{"compound": "amorphous SiO2 with 1.4 free OH groups per nm²", "system": "one impact of a neutral 25 eV O atom, incidence along the surface normal, lateral distance 0.34 Å to the O atom 0.6 Å below the top and 1.46 Å to the Si atom 1.2 Å below the top, slab temperature 0 K, at peak projectile force", "method": "r2SCAN molecular dynamics", "remark": "the slab is thin for this impact; one trajectory, not a mean; a learned potential made the glass", "projectile depth d below the host's uppermost atom (d < 0 above it) [angstrom]": -0.17}
{"compound": "bare (110) face of Cu", "system": "one impact of a neutral 25 eV Ar atom, θ = 0° from the surface normal, impact parameter b = 1.25 Å (Cu, top layer) and 1.01 Å (Cu, depth 1.1 Å), T_slab = 0 K, depth = 0 at the topmost host atom, negative above", "method": "r2SCAN molecular dynamics", "remark": "one trajectory, not a mean", "instantaneous penetration depth of the projectile at 41.4 fs [angstrom]": -0.09, "instantaneous penetration depth of the projectile at 43.4 fs [angstrom]": -0.05, "instantaneous penetration depth of the projectile at 65 fs [angstrom]": -0.42, "instantaneous penetration depth of the projectile at 83.8 fs [angstrom]": -1.07, "instantaneous penetration depth of the projectile at 117.3 fs [angstrom]": -2.35, "instantaneous penetration depth of the projectile at 133.7 fs [angstrom]": -2.99}
{"compound": "initially clean Si(100)-p(2×2) buckled-dimer surface with Cl at a coverage of 10.2 × 10¹⁴ cm⁻²", "system": "one impact of a neutral 15 eV Ar atom, along the surface normal, aimed 0.1 Å off the outermost atom (Cl), line of flight 0.10 Å from Cl located 1.0 Å above the top and 1.68 Å from Si at the top, substrate at 0 K, depths positive below the host's highest atom, negative above", "method": "r2SCAN molecular dynamics", "remark": "one trajectory, not a mean", "instantaneous penetration depth of the projectile at 1.3 fs [angstrom]": -4.72, "instantaneous penetration depth of the projectile at 8.9 fs [angstrom]": -4.07, "instantaneous penetration depth of the projectile at 16.7 fs [angstrom]": -3.42, "instantaneous penetration depth of the projectile at 25.3 fs [angstrom]": -2.79, "instantaneous penetration depth of the projectile at 27.5 fs [angstrom]": -2.67, "instantaneous penetration depth of the projectile at 66.9 fs [angstrom]": -2.37}
{"compound": "rearranged amorphous Si3N4 with F and NH", "system": "one impact of a neutral 35 eV Ar atom, perpendicular incidence, impact site 0.1 Å from the centre of the largest hollow among the top atoms, path missing H (1.7 Å below the top) by 0.24 Å and N (2.5 Å below the top) by 0.37 Å, slab temperature 0 K, depth origin at the host's highest atom, increasing downward", "method": "r2SCAN molecular dynamics", "remark": "the slab is thin for this impact; one trajectory, not a mean; a learned potential made the glass", "instantaneous penetration depth of the projectile at 32.4 fs [angstrom]": 1.95, "instantaneous penetration depth of the projectile at 44.7 fs [angstrom]": 2.49, "instantaneous penetration depth of the projectile at 80.7 fs [angstrom]": 3.03, "instantaneous penetration depth of the projectile at 142.8 fs [angstrom]": 1.41, "instantaneous penetration depth of the projectile at 193.9 fs [angstrom]": -0.38, "instantaneous penetration depth of the projectile at 227.1 fs [angstrom]": -1.56}
{"compound": "bare (-111)-oriented monoclinic HfO2 surface", "system": "one impact of a neutral 25 eV Ar atom, at 75° polar incidence onto a 0 K slab, trajectory passing 1.67 Å from Hf 0.9 Å below the top and 1.94 Å from O 0.4 Å below the top, depths measured from the host's highest atom, positive downward, negative above", "method": "r2SCAN molecular dynamics", "remark": "one trajectory, not a mean", "instantaneous penetration depth of the projectile at 36.6 fs [angstrom]": -2.14, "instantaneous penetration depth of the projectile at 42.6 fs [angstrom]": -1.98, "instantaneous penetration depth of the projectile at 78.1 fs [angstrom]": -1.12, "instantaneous penetration depth of the projectile at 85.5 fs [angstrom]": -1.05, "instantaneous penetration depth of the projectile at 103.1 fs [angstrom]": -1.35, "instantaneous penetration depth of the projectile at 133.8 fs [angstrom]": -2.29}
{"compound": "Mo(110), with half a layer of O in threefold hollows (2×1)", "system": "one impact of a neutral 25 eV Ar atom, incident along the normal, on a line that passes 0.97 Å from Mo 0.1 Å below the top and 1.70 Å from Mo at the top, slab at 0 K, depths below the host's highest atom, negative above it", "method": "r2SCAN molecular dynamics", "remark": "one trajectory, not a mean", "instantaneous penetration depth of the projectile at 1.2 fs [angstrom]": -3.99, "instantaneous penetration depth of the projectile at 7.1 fs [angstrom]": -3.34, "instantaneous penetration depth of the projectile at 13 fs [angstrom]": -2.69, "instantaneous penetration depth of the projectile at 19 fs [angstrom]": -2.04, "instantaneous penetration depth of the projectile at 25.4 fs [angstrom]": -1.40, "instantaneous penetration depth of the projectile at 30.2 fs [angstrom]": -1.05}
{"compound": "bare (110) face of W", "system": "one impact of a neutral 5 eV H atom, θ = 0° from the surface normal, impact parameter b = 0.87 Å (W, top layer) and 0.84 Å (W, depth 2.1 Å), T_slab = 0 K, depth = 0 at the topmost host atom, negative above", "method": "r2SCAN molecular dynamics", "remark": "one trajectory, not a mean; leaves out the loss to the electrons, which may be larger", "instantaneous penetration depth of the projectile at 9.5 fs [angstrom]": -0.42, "instantaneous penetration depth of the projectile at 11.5 fs [angstrom]": -0.42, "instantaneous penetration depth of the projectile at 16.7 fs [angstrom]": -1.20, "instantaneous penetration depth of the projectile at 21.9 fs [angstrom]": -2.26, "instantaneous penetration depth of the projectile at 29.7 fs [angstrom]": -3.18, "instantaneous penetration depth of the projectile at 35.8 fs [angstrom]": -3.66}